Calculated properties

Crystal	Space group	Theory	Width of the hyperbolic range of photon energy [eV]	Chroma C*	Lightness L*	Redness a*	Yellowness b*	Least plasma energy over polarisations [eV]
PdPtZn6	P4/mmm	r2SCAN	0.00	2	81	1	2	4.86